According to DFT-PBE, InP (indium phosphide) has a B$_0$ of 59 GPa. When InP (F-43m) is measured, the bulk modulus is 72.9 GPa.